VW2Ru9 [P4/mmm] by r2SCAN meta-GGA → electrons per atom (filled shells, V 3d) 3.8, band centre from the Fermi level (filled shells, V 3d) -2.01 eV, electrons per atom (filled shells, W 5d) 4.7, band centre from the Fermi level (filled shells, W 5d) -3.22 eV, electrons per atom (filled shells, Ru 4d) 7.2, band centre from the Fermi level (filled shells, Ru 4d) -2.90 eV
Y2CuGa3 [Pmm2] by r2SCAN meta-GGA → electrons per atom (filled shells, Ga 4p) 2.4, band centre from the Fermi level (filled shells, Ga 4p) -2.62 eV
K2Na2W3MoO12 [Amm2] by r2SCAN+U → electrons per atom (filled shells, K 3p) 5.9, band centre from the Fermi level (filled shells, K 3p) -13.79 eV, electrons per atom (filled shells, W 5d) 3.2, band centre from the Fermi level (filled shells, W 5d) -6.32 eV, electrons per atom (filled shells, Mo 4d) 3.8, band centre from the Fermi level (filled shells, Mo 4d) -4.72 eV
Hf2CoAl3 [P6_3/mmc] by r2SCAN meta-GGA → electrons per atom (filled shells, Hf 5d) 3.1, band centre from the Fermi level (filled shells, Hf 5d) -1.85 eV, electrons per atom (filled shells, Co 3d) 7.8, band centre from the Fermi level (filled shells, Co 3d) -1.94 eV, electrons per atom (filled shells, Al 3p) 2.4, band centre from the Fermi level (filled shells, Al 3p) -3.40 eV
BaNi5Ga3 [Cmcm] by r2SCAN meta-GGA → electrons per atom (filled shells, Ba 5p) 5.9, band centre from the Fermi level (filled shells, Ba 5p) -13.20 eV, electrons per atom (filled shells, Ni 3d) 8.9, band centre from the Fermi level (filled shells, Ni 3d) -1.72 eV, electrons per atom (filled shells, Ga 4s) 1.4, band centre from the Fermi level (filled shells, Ga 4s) -6.77 eV
Sr3Pd7Cu2 [R-3m] by r2SCAN meta-GGA → electrons per atom (filled shells, Pd 4d) 9.5, band centre from the Fermi level (filled shells, Pd 4d) -2.59 eV, electrons per atom (filled shells, Cu 3d) 9.8, band centre from the Fermi level (filled shells, Cu 3d) -2.31 eV
Ta2Co3Rh3 [Pmmm] by r2SCAN meta-GGA → electrons per atom (filled shells, Ta 5d) 3.9, band centre from the Fermi level (filled shells, Ta 5d) -3.34 eV, electrons per atom (filled shells, Co 3d) 7.8, band centre from the Fermi level (filled shells, Co 3d) -2.14 eV, electrons per atom (filled shells, Rh 4d) 8.3, band centre from the Fermi level (filled shells, Rh 4d) -3.14 eV
Sm(NO3)3·6H2O [P-1] by r2SCAN+rVV10 → electrons per atom (filled shells, O 2p) 4.7, band centre from the valence band top (filled shells, O 2p) -3.19 eV
LiY3Si2O8F2 [C2/c] by r2SCAN meta-GGA → electrons per atom (filled shells, Y 4d) 1.1, band centre from the valence band top (filled shells, Y 4d) -2.92 eV, electrons per atom (filled shells, Si 3p) 0.9, band centre from the valence band top (filled shells, Si 3p) -3.66 eV, electrons per atom (filled shells, O 2p) 5.1, band centre from the valence band top (filled shells, O 2p) -2.03 eV
La2VAgN [P4/mmm] by r2SCAN meta-GGA → electrons per atom (filled shells, La 5d) 2.1, band centre from the Fermi level (filled shells, La 5d) -1.88 eV, electrons per atom (filled shells, La 4f) 0.2, band centre from the Fermi level (filled shells, La 4f) -1.96 eV, electrons per atom (filled shells, V 3d) 3.6, band centre from the Fermi level (filled shells, V 3d) -1.64 eV
LaRuGa [P4/nmm] by r2SCAN meta-GGA → electrons per atom (filled shells, Ga 4s) 1.2, band centre from the Fermi level (filled shells, Ga 4s) -6.57 eV, electrons per atom (filled shells, Ga 4p) 2.0, band centre from the Fermi level (filled shells, Ga 4p) -2.33 eV
Mg2GaO2(BO3) [Pbam] by r2SCAN meta-GGA → electrons per atom (filled shells, O 2p) 5.2, band centre from the valence band top (filled shells, O 2p) -2.31 eV
C11H9ClO4 [P21] by r2SCAN+rVV10 → electrons per atom (filled shells, C 2p) 2.6, band centre from the valence band top (filled shells, C 2p) -5.83 eV, electrons per atom (filled shells, H 1s) 0.7, band centre from the valence band top (filled shells, H 1s) -6.19 eV, electrons per atom (filled shells, O 2p) 4.3, band centre from the valence band top (filled shells, O 2p) -5.08 eV
C7H7BO3 [C2/c] by r2SCAN+rVV10 → electrons per atom (filled shells, C 2p) 2.8, band centre from the valence band top (filled shells, C 2p) -4.16 eV, electrons per atom (filled shells, H 1s) 0.6, band centre from the valence band top (filled shells, H 1s) -5.58 eV, electrons per atom (filled shells, B 2p) 1.3, band centre from the valence band top (filled shells, B 2p) -4.48 eV
La3Au4Ge4 [Immm] by r2SCAN meta-GGA → electrons per atom (filled shells, Ge 4s) 1.4, band centre from the Fermi level (filled shells, Ge 4s) -8.81 eV, electrons per atom (filled shells, Ge 4p) 3.1, band centre from the Fermi level (filled shells, Ge 4p) -2.95 eV
YPd4Sn12 [Im-3] by r2SCAN meta-GGA → electrons per atom (filled shells, Sn 5p) 2.5, band centre from the Fermi level (filled shells, Sn 5p) -2.88 eV
BiIrO4 [C2/c] by r2SCAN meta-GGA → electrons per atom (filled shells, Bi 6s) 1.7, band centre from the Fermi level (filled shells, Bi 6s) -9.23 eV, electrons per atom (filled shells, Bi 6p) 1.3, band centre from the Fermi level (filled shells, Bi 6p) -4.67 eV, electrons per atom (filled shells, Ir 5d) 6.4, band centre from the Fermi level (filled shells, Ir 5d) -4.32 eV
SiPF [R3m] by r2SCAN+rVV10 → electrons per atom (filled shells, Si 3p) 1.9, band centre from the valence band top (filled shells, Si 3p) -4.77 eV, electrons per atom (filled shells, P 3p) 3.7, band centre from the valence band top (filled shells, P 3p) -2.13 eV, electrons per atom (filled shells, F 2p) 5.6, band centre from the valence band top (filled shells, F 2p) -5.43 eV
RbAg2TiF8 [P-1] by r2SCAN meta-GGA → electrons per atom (filled shells, F 2p) 5.6, band centre from the valence band top (filled shells, F 2p) -3.83 eV
C3H7NS [P2_12_12_1] by r2SCAN+rVV10 → electrons per atom (filled shells, S 3p) 4.4, band centre from the valence band top (filled shells, S 3p) -1.52 eV
PbCd2MnO6 [P2_1/c] by r2SCAN+U → electrons per atom (filled shells, Pb 6s) 0.9, band centre from the valence band top (filled shells, Pb 6s) -7.33 eV, electrons per atom (filled shells, Pb 6p) 0.9, band centre from the valence band top (filled shells, Pb 6p) -3.86 eV, electrons per atom (filled shells, Cd 4d) 9.9, band centre from the valence band top (filled shells, Cd 4d) -6.33 eV
MgRuGa [Pmmm] by r2SCAN meta-GGA → electrons per atom (filled shells, Ru 4d) 7.7, band centre from the Fermi level (filled shells, Ru 4d) -2.15 eV, electrons per atom (filled shells, Ga 4s) 1.2, band centre from the Fermi level (filled shells, Ga 4s) -6.61 eV, electrons per atom (filled shells, Ga 4p) 2.3, band centre from the Fermi level (filled shells, Ga 4p) -3.08 eV
LiIn(CN2)2 [Pbcn] by r2SCAN meta-GGA → electrons per atom (filled shells, In 5s) 0.6, band centre from the valence band top (filled shells, In 5s) -6.70 eV, electrons per atom (filled shells, In 5p) 0.9, band centre from the valence band top (filled shells, In 5p) -5.49 eV, electrons per atom (filled shells, C 2p) 1.9, band centre from the valence band top (filled shells, C 2p) -4.81 eV
Na2Au2ThTe4 [C2/m] by r2SCAN+rVV10 → electrons per atom (filled shells, Au 5d) 9.8, band centre from the valence band top (filled shells, Au 5d) -4.42 eV, electrons per atom (filled shells, Th 6d) 2.6, electrons per atom (filled shells, Th 5f) 0.7, band centre from the valence band top (filled shells, Th 5f) -1.85 eV, electrons per atom (filled shells, Te 5s) 1.8
Heusler Ru2MnSi [Fm-3m] by r2SCAN meta-GGA → electrons per atom (filled shells, Ru 4d) 7.5, band centre from the Fermi level (filled shells, Ru 4d) -3.06 eV, electrons per atom (filled shells, Mn 3d) 5.6, band centre from the Fermi level (filled shells, Mn 3d) -3.00 eV, electrons per atom (filled shells, Si 3p) 2.8, band centre from the Fermi level (filled shells, Si 3p) -4.76 eV
Hf3Fe4Ge2Si2 [Immm] by r2SCAN meta-GGA → electrons per atom (filled shells, Hf 5d) 3.2, band centre from the Fermi level (filled shells, Hf 5d) -2.83 eV, electrons per atom (filled shells, Fe 3d) 6.8, band centre from the Fermi level (filled shells, Fe 3d) -2.52 eV, electrons per atom (filled shells, Ge 4s) 1.3, band centre from the Fermi level (filled shells, Ge 4s) -9.59 eV
Ca9Sb3N2 [P-3m1] by r2SCAN+rVV10 → electrons per atom (filled shells, Sb 5s) 1.8, band centre from the Fermi level (filled shells, Sb 5s) -10.28 eV, electrons per atom (filled shells, Sb 5p) 4.9, band centre from the Fermi level (filled shells, Sb 5p) -3.46 eV, electrons per atom (filled shells, N 2p) 4.9, band centre from the Fermi level (filled shells, N 2p) -3.51 eV
Rb2UBr6 [Fm-3m] by r2SCAN+U → electrons per atom (filled shells, Rb 4p) 6.0, band centre from the valence band top (filled shells, Rb 4p) -10.40 eV, electrons per atom (filled shells, U 6d) 2.3, electrons per atom (filled shells, U 5f) 2.8, band centre from the valence band top (filled shells, U 5f) -0.76 eV, electrons per atom (filled shells, Br 4p) 5.4
K3Ac(BO3)2 [P-3m1] by r2SCAN meta-GGA → electrons per atom (filled shells, B 2p) 1.1, band centre from the valence band top (filled shells, B 2p) -4.00 eV, electrons per atom (filled shells, O 2p) 4.9, band centre from the valence band top (filled shells, O 2p) -2.38 eV
Y8Si3AsTe3 [R-3m] by r2SCAN+rVV10 → electrons per atom (filled shells, Y 4d) 2.0, electrons per atom (filled shells, Si 3p) 3.3, band centre from the Fermi level (filled shells, Si 3p) -1.70 eV, electrons per atom (filled shells, As 4s) 1.5, band centre from the Fermi level (filled shells, As 4s) -10.91 eV, electrons per atom (filled shells, As 4p) 4.0
La4Au2N [Cmce] by r2SCAN meta-GGA → electrons per atom (filled shells, N 2p) 3.9, band centre from the Fermi level (filled shells, N 2p) -2.92 eV
half-Heusler HoPtBi by r2SCAN meta-GGA → electrons per atom (filled shells, Bi 6p) 3.5, band centre from the Fermi level (filled shells, Bi 6p) -3.51 eV